First-principles data

α-cristobalite SiO$_{2}$(101) terminated by 4.9 non-geminal single silanol groups per nm², reaction O-MoCl4* + H2S → O-MoCl3(SH)* + HCl (co-reactant's ligand exchange; following O-H* + MoCl5 → O-MoCl4* + HCl; the grafted Mo is bonded to one O of the surface), 1.63 nm² supercell
functional: transition-state theory on HSE06-D3(BJ)//r²SCAN+rVV10 with a CCSD(T) cluster correction
remark: r2SCAN+rVV10 missed its lab check on barriers; the products lie above the transition state
log10 of the rate constant in s⁻¹ from the adsorbed state at 300 °C: 6.7
log10 of the rate constant in s⁻¹ from the adsorbed state at 400 °C: 7.6

(2×1) Si(100) with H on every dimer atom, one each, etch step (*Si)2(*SiH)SiH + H2O(g) + H2O(g) → (*Si)2(*SiH)Si(OH) + H2(g) + H2O(g) (H2O replacing H, with a second H2O as the proton's relay), 1.18 nm² supercell
functional: transition-state theory on r²SCAN+rVV10
remark: this method missed its lab check on barriers
log10 of the rate constant (s⁻¹) from the adsorbed state at 25 °C: -7.7
log10 of the rate constant (s⁻¹) from the adsorbed state at 250 °C: -0.1
log10 of the rate constant (s⁻¹) from the adsorbed state at 600 °C: 3.8

H-covered Si(001)-2×1 with rebonded SB steps, reaction H* + H* → H2(g) (recombinative desorption) at two neighbouring rebonded atoms at a step's foot (Ge-H and Ge-H), 4.73 nm² supercell
functional: transition-state theory on RPBE//r²SCAN+rVV10
remark: r2SCAN+rVV10 missed its lab check on barriers
common logarithm of the reaction rate constant over the barrier (s⁻¹) at T = 400 °C: 4.3
common logarithm of the reaction rate constant over the barrier (s⁻¹) at T = 600 °C: 6.6
common logarithm of the reaction rate constant over the barrier (s⁻¹) at T = 800 °C: 8.1
common logarithm of the reaction rate constant over the barrier (s⁻¹) at T = 1000 °C: 9.1